Q: What does RPBE//rev-vdW-DF2 give for cyclo[C(CH3)(SiH3)CHCHCHCH] adsorbed on Sc/Si-terminated ScSi(010) (axes c < a < b) (remark: the same calculation in rev-vdW-DF2 missed its lab check on binding energies; the program warned about an electronic state)?
A: The harmonic free energy of adsorption at 10 Pa (200 °C) is 0.61 eV, the harmonic free energy of adsorption at 10 Pa (300 °C) is 0.91 eV and the harmonic free energy of adsorption at 10 Pa (400 °C) is 1.20 eV.

Q: What does r2SCAN+rVV10//rev-vdW-DF2 give for SiH3I adsorbed on Co/Si-terminated CoSi(100) (remark: the same calculation in rev-vdW-DF2 missed its lab check on binding energies; some starts fell apart, so it may be short-lived; the slab's lower magnetic state isn't used)?
A: The harmonic free energy of adsorption at 10 Pa (200 °C) is -1.00 eV, the harmonic free energy of adsorption at 10 Pa (300 °C) is -0.74 eV and the harmonic free energy of adsorption at 10 Pa (400 °C) is -0.49 eV.

Task: estimate the RPBE//rev-vdW-DF2 result for CH3NCH2 adsorbed on Al-terminated RuAl(100) (remark: the same calculation in rev-vdW-DF2 missed its lab check on binding energies).
Answer: harmonic free energy of adsorption at 10 Pa (200 °C) 0.43 eV, harmonic free energy of adsorption at 10 Pa (300 °C) 0.70 eV and harmonic free energy of adsorption at 10 Pa (400 °C) 0.97 eV

Q: What does optB88-vdW//rev-vdW-DF2 give for HCHO adsorbed on the Si-terminated Mo3Si(110) surface (remark: the same calculation in rev-vdW-DF2 missed its lab check on binding energies)?
A: The harmonic free energy of adsorption at 10 Pa (200 °C) is -0.01 eV, the harmonic free energy of adsorption at 10 Pa (300 °C) is 0.24 eV and the harmonic free energy of adsorption at 10 Pa (400 °C) is 0.50 eV.

Q: What does optB88-vdW//rev-vdW-DF2 give for Ni/Si-terminated NiSi(111) with adsorbed Ni(PF3)4 (remark: the same calculation in rev-vdW-DF2 missed its lab check on binding energies)?
A: The harmonic free energy of adsorption at 10 Pa (200 °C) is 0.64 eV, the harmonic free energy of adsorption at 10 Pa (300 °C) is 0.91 eV and the harmonic free energy of adsorption at 10 Pa (400 °C) is 1.18 eV.

Q: What does optB88-vdW//rev-vdW-DF2 give for Ir(111) with adsorbed SiH3OC(CH3)(CHC(CH3)(O)) (remark: the same calculation in rev-vdW-DF2 missed its lab check on binding energies; a lower, chelated state may have been missed)?
A: The harmonic free energy of adsorption at 10 Pa (200 °C) is -0.13 eV, the harmonic free energy of adsorption at 10 Pa (300 °C) is 0.17 eV and the harmonic free energy of adsorption at 10 Pa (400 °C) is 0.46 eV.

Q: What does rev-vdW-DF2 give for Mo(N(CH3)2)4 adsorbed on Mo/N-terminated β-Mo2N(001) (remark: this method missed its lab check on binding energies)?
A: The harmonic free energy of adsorption at 10 Pa (200 °C) is -2.18 eV, the harmonic free energy of adsorption at 10 Pa (300 °C) is -1.81 eV and the harmonic free energy of adsorption at 10 Pa (400 °C) is -1.43 eV.

Task: estimate the optB88-vdW//rev-vdW-DF2 result for CH3OH(ads) on Pt(111) (remark: the same calculation in rev-vdW-DF2 missed its lab check on binding energies).
Answer: harmonic free energy of adsorption at 10 Pa (200 °C) 0.56 eV, harmonic free energy of adsorption at 10 Pa (300 °C) 0.79 eV and harmonic free energy of adsorption at 10 Pa (400 °C) 1.02 eV

Q: What does optB88-vdW//rev-vdW-DF2 give for c-CH(CH2CH3)CH2CH2CH2CH2CH2/Ru(10-11) (remark: the same calculation in rev-vdW-DF2 missed its lab check on binding energies)?
A: The harmonic free energy of adsorption at 10 Pa (200 °C) is 0.08 eV, the harmonic free energy of adsorption at 10 Pa (300 °C) is 0.34 eV and the harmonic free energy of adsorption at 10 Pa (400 °C) is 0.59 eV.

Q: What does rev-vdW-DF2 give for HMe-amd adsorbed on Ru/Si-terminated CsCl-type RuSi(110) (HMe-amd: N,N'-dimethylacetamidine) (remark: this method missed its lab check on binding energies)?
A: The harmonic free energy of adsorption at 10 Pa (200 °C) is 0.07 eV, the harmonic free energy of adsorption at 10 Pa (300 °C) is 0.35 eV and the harmonic free energy of adsorption at 10 Pa (400 °C) is 0.62 eV.

Task: estimate the optB88-vdW//rev-vdW-DF2 result for cyclo[CH2CH2CH2CH2CH2]/tetragonal MoSi2(112) (Si-terminated) (remark: the same calculation in rev-vdW-DF2 missed its lab check on binding energies).
Answer: harmonic free energy of adsorption at 10 Pa (200 °C) 0.63 eV, harmonic free energy of adsorption at 10 Pa (300 °C) 0.85 eV and harmonic free energy of adsorption at 10 Pa (400 °C) 1.08 eV

Q: What does optB88-vdW//rev-vdW-DF2 give for Al(N(CH3)2)Cl2(ads) on IrAl(110) terminated by a mixed Al/Ir layer (remark: the same calculation in rev-vdW-DF2 missed its lab check on binding energies)?
A: The harmonic free energy of adsorption at 10 Pa (200 °C) is -1.17 eV, the harmonic free energy of adsorption at 10 Pa (300 °C) is -0.88 eV and the harmonic free energy of adsorption at 10 Pa (400 °C) is -0.59 eV.

Q: What does r2SCAN+rVV10//rev-vdW-DF2 give for MoI3(ads) on Mo(321) (remark: the same calculation in rev-vdW-DF2 missed its lab check on binding energies; a bond is so stretched that an adsorbate may be little more than its pieces; some starts fell apart, so it may be short-lived)?
A: The harmonic free energy of adsorption at 10 Pa (200 °C) is -7.02 eV, the harmonic free energy of adsorption at 10 Pa (300 °C) is -6.72 eV and the harmonic free energy of adsorption at 10 Pa (400 °C) is -6.44 eV.

Q: What does optB88-vdW//rev-vdW-DF2 give for CH3Cl adsorbed on Al/Sc-terminated Al3Sc(111) (remark: the same calculation in rev-vdW-DF2 missed its lab check on binding energies)?
A: The harmonic free energy of adsorption at 10 Pa (200 °C) is 0.44 eV, the harmonic free energy of adsorption at 10 Pa (300 °C) is 0.65 eV and the harmonic free energy of adsorption at 10 Pa (400 °C) is 0.85 eV.

Task: estimate the r2SCAN+rVV10//rev-vdW-DF2 result for AlH2(hfac) adsorbed on Al-terminated θ-CuAl2(001) (hfac: hexafluoroacetylacetonate) (remark: the same calculation in rev-vdW-DF2 missed its lab check on binding energies).
Answer: harmonic free energy of adsorption at 10 Pa (200 °C) -1.52 eV, harmonic free energy of adsorption at 10 Pa (300 °C) -1.21 eV and harmonic free energy of adsorption at 10 Pa (400 °C) -0.90 eV

Q: What does r2SCAN+rVV10//rev-vdW-DF2 give for C2H4 adsorbed on Al/Rh-terminated RhAl(110) (remark: the same calculation in rev-vdW-DF2 missed its lab check on binding energies)?
A: The harmonic free energy of adsorption at 10 Pa (200 °C) is -0.09 eV, the harmonic free energy of adsorption at 10 Pa (300 °C) is 0.15 eV and the harmonic free energy of adsorption at 10 Pa (400 °C) is 0.38 eV.

Q: What does r2SCAN+rVV10//rev-vdW-DF2 give for CH3CHO(ads) on Co(0001) (remark: the same calculation in rev-vdW-DF2 missed its lab check on binding energies)?
A: The harmonic free energy of adsorption at 10 Pa (200 °C) is 0.07 eV, the harmonic free energy of adsorption at 10 Pa (300 °C) is 0.34 eV and the harmonic free energy of adsorption at 10 Pa (400 °C) is 0.60 eV.

Task: estimate the RPBE//rev-vdW-DF2 result for CH2NH(ads) on Rh(111) (remark: the same calculation in rev-vdW-DF2 missed its lab check on binding energies).
Answer: harmonic free energy of adsorption at 10 Pa (200 °C) 0.53 eV, harmonic free energy of adsorption at 10 Pa (300 °C) 0.80 eV and harmonic free energy of adsorption at 10 Pa (400 °C) 1.07 eV

Task: estimate the r2SCAN+rVV10//rev-vdW-DF2 result for AlHBr2 adsorbed on the Al-terminated Al3Ta(110) surface (remark: the same calculation in rev-vdW-DF2 missed its lab check on binding energies).
Answer: harmonic free energy of adsorption at 10 Pa (200 °C) -1.20 eV, harmonic free energy of adsorption at 10 Pa (300 °C) -0.93 eV and harmonic free energy of adsorption at 10 Pa (400 °C) -0.67 eV

Task: estimate the optB88-vdW//rev-vdW-DF2 result for adsorbed cyclo[CH(SiH3)CHCHCHCH] on the Si-terminated PtSi(011) surface (axes b < a < c) (remark: the same calculation in rev-vdW-DF2 missed its lab check on binding energies).
Answer: harmonic free energy of adsorption at 10 Pa (200 °C) -0.60 eV, harmonic free energy of adsorption at 10 Pa (300 °C) -0.31 eV and harmonic free energy of adsorption at 10 Pa (400 °C) -0.02 eV

Q: What does r2SCAN+rVV10//rev-vdW-DF2 give for Al(CH3CH(CH2)CH3)2(iPr-amd) adsorbed on Al/Ni-terminated NiAl(110) (iPr-amd: N,N'-diisopropylacetamidinate) (remark: the same calculation in rev-vdW-DF2 missed its lab check on binding energies)?
A: The harmonic free energy of adsorption at 10 Pa (200 °C) is 0.31 eV, the harmonic free energy of adsorption at 10 Pa (300 °C) is 0.61 eV and the harmonic free energy of adsorption at 10 Pa (400 °C) is 0.91 eV.

Q: What does rev-vdW-DF2 give for SiI4 adsorbed on the Si-terminated TaSi2(10-12) surface (remark: this method missed its lab check on binding energies; some starts fell apart, so it may be short-lived)?
A: The harmonic free energy of adsorption at 10 Pa (200 °C) is 0.50 eV, the harmonic free energy of adsorption at 10 Pa (300 °C) is 0.76 eV and the harmonic free energy of adsorption at 10 Pa (400 °C) is 1.02 eV.

Q: What does optB88-vdW//rev-vdW-DF2 give for Co/Si-terminated CoSi2(110) with adsorbed SiCl3CH2CHCH2 (remark: the same calculation in rev-vdW-DF2 missed its lab check on binding energies)?
A: The harmonic free energy of adsorption at 10 Pa (200 °C) is 0.03 eV, the harmonic free energy of adsorption at 10 Pa (300 °C) is 0.34 eV and the harmonic free energy of adsorption at 10 Pa (400 °C) is 0.65 eV.

Q: What does r2SCAN+rVV10//rev-vdW-DF2 give for CO(ads) on W(110) (remark: the same calculation in rev-vdW-DF2 missed its lab check on binding energies)?
A: The harmonic free energy of adsorption at 10 Pa (200 °C) is -1.16 eV, the harmonic free energy of adsorption at 10 Pa (300 °C) is -0.92 eV and the harmonic free energy of adsorption at 10 Pa (400 °C) is -0.68 eV.

Task: estimate the optB88-vdW//rev-vdW-DF2 result for SiH3CH3* on the Ni-terminated δ-Ni2Si(100) surface (axes b < a < c) (remark: the same calculation in rev-vdW-DF2 missed its lab check on binding energies).
Answer: harmonic free energy of adsorption at 10 Pa (200 °C) -0.47 eV, harmonic free energy of adsorption at 10 Pa (300 °C) -0.23 eV and harmonic free energy of adsorption at 10 Pa (400 °C) 0.01 eV

Task: estimate the optB88-vdW//rev-vdW-DF2 result for TiBr4 adsorbed on Si-terminated C49-TiSi2(021) (axes a < c < b) (remark: the same calculation in rev-vdW-DF2 missed its lab check on binding energies; some starts fell apart, so it may be short-lived).
Answer: harmonic free energy of adsorption at 10 Pa (200 °C) 0.61 eV, harmonic free energy of adsorption at 10 Pa (300 °C) 0.86 eV and harmonic free energy of adsorption at 10 Pa (400 °C) 1.11 eV

Q: What does r2SCAN+rVV10//rev-vdW-DF2 give for SiH2Br2 adsorbed on Si-terminated HfSi(210) (axes b < c < a) (remark: the same calculation in rev-vdW-DF2 missed its lab check on binding energies; some starts fell apart, so it may be short-lived)?
A: The harmonic free energy of adsorption at 10 Pa (200 °C) is -0.78 eV, the harmonic free energy of adsorption at 10 Pa (300 °C) is -0.52 eV and the harmonic free energy of adsorption at 10 Pa (400 °C) is -0.27 eV.

Task: estimate the rev-vdW-DF2 result for CH3CH2CH2CH3 adsorbed on Si-terminated tetragonal WSi2(112) (remark: this method missed its lab check on binding energies).
Answer: harmonic free energy of adsorption at 10 Pa (200 °C) 0.71 eV, harmonic free energy of adsorption at 10 Pa (300 °C) 0.94 eV and harmonic free energy of adsorption at 10 Pa (400 °C) 1.15 eV

Q: What does rev-vdW-DF2 give for AlH2Cl adsorbed at the Al-terminated γ-TiAl(110) surface (remark: this method missed its lab check on binding energies; a bond is so stretched that an adsorbate may be little more than its pieces)?
A: The harmonic free energy of adsorption at 10 Pa (200 °C) is -0.82 eV, the harmonic free energy of adsorption at 10 Pa (300 °C) is -0.56 eV and the harmonic free energy of adsorption at 10 Pa (400 °C) is -0.31 eV.

Task: estimate the RPBE//rev-vdW-DF2 result for NbCl4 adsorbed on Si-terminated NbSi2(10-12) (remark: the same calculation in rev-vdW-DF2 missed its lab check on binding energies).
Answer: harmonic free energy of adsorption at 10 Pa (200 °C) 0.24 eV, harmonic free energy of adsorption at 10 Pa (300 °C) 0.53 eV and harmonic free energy of adsorption at 10 Pa (400 °C) 0.82 eV

Task: estimate the rev-vdW-DF2 result for Al/Co-terminated CoAl(110) with adsorbed HN(CH3)2 (remark: this method missed its lab check on binding energies).
Answer: harmonic free energy of adsorption at 10 Pa (200 °C) 0.24 eV, harmonic free energy of adsorption at 10 Pa (300 °C) 0.50 eV and harmonic free energy of adsorption at 10 Pa (400 °C) 0.76 eV

Task: estimate the rev-vdW-DF2 result for ZnI2(ads) on Cu(111) (remark: this method missed its lab check on binding energies; an adsorbate has partly split; close to its periodic image, so may depend on the cell's size; some starts fell apart, so it may be short-lived).
Answer: harmonic free energy of adsorption at 10 Pa (200 °C) -0.72 eV, harmonic free energy of adsorption at 10 Pa (300 °C) -0.48 eV and harmonic free energy of adsorption at 10 Pa (400 °C) -0.25 eV